Computed values

| formula | symmetry | system | functional | remark | result |
|---|---|---|---|---|---|
| ZrHfO4 | P-1, #2 | Re substituting for Zr, an ordered alloy | DD-RSH-CAM | spin-orbit coupling matters here, and is left out; less sure for a partly filled d or f shell | transition level above valence band (-2/-4) 5.75 eV; transition level below conduction band (-2/-4) 0.77 eV |
| wurtzite GaN | - | vacant Ga site next to Si substituting for Ga, in its lowest form at each charge | HSE06 | the spin is unsure; not checked against measurements | transition level above valence band (0/-1) 1.50 eV; pressure coefficient of the transition level's height above the valence band (0/-1) -1 meV/GPa; pressure coefficient of the transition level's depth below the conduction band (0/-1) 39 meV/GPa |
| cubic diamond (C) | - | substitutional Rh atom, net spin 1 μB at charge 0 and 0 μB at charge -1 | HISS | the spin is unsure; this method missed its lab check | transition level above valence band (0/-1) 4.59 eV; transition level below conduction band (0/-1) 1.43 eV |
| monoclinic HfO2 | - | F substituting for O next to Ba substituting for Hf, in its lowest form at each charge | HSE06 | its two charges lie on unlike sites or axes; not checked against measurements | transition level above valence band (-1/-3) 5.63 eV; pressure coefficient of the transition level's height above the valence band (-1/-3) 4 meV/GPa; pressure coefficient of the transition level's depth below the conduction band (-1/-3) -3 meV/GPa |
| Al3YN4 | Cm, #8 | Nb substituting for Al, an ordered alloy, on the 2a site with 4 N neighbours at a mean 1.95 Å | G0W0@r2SCAN + r2SCAN relaxation energies | less sure for a partly filled d or f shell; the host's gap may be too narrow; not converged with the cell's size; not checked against measurements | transition level above valence band (+2/+1) 2.54 eV |
| rutile GeO2 | - | Bi substituting for Ge | HSE06 | spin-orbit coupling matters here, and is left out; a charge may not be stable; the host's gap may be too narrow; this method missed its lab check | transition level above valence band (+1/0) 2.80 eV; transition level below conduction band (+1/0) 0.97 eV; transition level above valence band (0/-1) 2.96 eV; transition level below conduction band (0/-1) 0.82 eV |
| ZB GaAs | - | vacant As site next to Se substituting for As, net spin 0 μB at charge 0 and 1 μB at charge -1 | r²SCAN | one charge is never the lowest (negative U); the same atoms are lower as another defect; it has rearranged away from the named sites; this method missed its lab check | transition level above valence band (0/-1) 0.45 eV; transition level below conduction band (0/-1) 0.51 eV |
| bixbyite In2O3 | Ia-3 | N on O's site next to interstitial H, net spin 1 μB at charge +3 and 0 μB at charge +2, in a metastable form at charge +3 | DD-r2SCAN | it has rearranged away from the named sites; one charge is never the lowest (negative U); the pair isn't bound at some charges | transition level above valence band (+3/+2) 1.08 eV; transition level below conduction band (+3/+2) 2.44 eV |
| alpha-Al2O3 | - | Ag interstitial, net spin 0 μB at charge +1 and 1 μB at charge 0 | HSE06 | the same atoms are lower as another defect; one charge is never the lowest (negative U) | transition level above valence band (+1/0) 6.90 eV; transition level below conduction band (+1/0) 1.21 eV |
| Bi3SbTe6 | R-3m, #166 | H substituting for Te, an ordered alloy, on the 6c site with 3 Bi neighbours at a mean 3.07 Å | r2SCAN+rVV10 with HSE06 band edges | spin-orbit coupling matters here, and is left out; a charge may not be stable; this method missed its lab check | transition level above valence band (+1/-3) 0.41 eV; transition level below conduction band (+1/-3) 0.28 eV |
| rhombohedral AlLaO3 | - | Mn substituting for Al, net spin 4 μB at charge 0 and 5 μB at charge -1 | HISS | this method missed its lab check | transition level above valence band (0/-1) 3.94 eV; transition level below conduction band (0/-1) 2.22 eV |
| α-Ga2O3 | R-3c | interstitial Pt | G0W0@r2SCAN + r2SCAN relaxation energies | a lower state may be missing; spin-orbit coupling matters here, and is left out; less sure for a partly filled d or f shell; an unsure finite-size correction; a charge may not be stable; the host's gap may be too narrow; not converged with the cell's size; not checked against measurements | transition level above valence band (+3/+2) 2.80 eV |